First-principles data

Al3Ba2Ga3O12Sr2Te [No. 195] | DFT-HSE06 | calculated E_g^dir 3.39 eV | calculated E_gap with SO coupling 3.19 eV
Al6ClFK4O24Si6Tl4 [No. 195] | DFT-HSE06 | calculated VBM–CBM gap 5.74 eV